Calculations on a (101) film of TiBi2 (about 9 Å thick, with As for the outermost Bi) with DFT (PBEsol) yield an average DOS within approximately ±0.2 eV of the Fermi level of 0.685 states/eV per atom.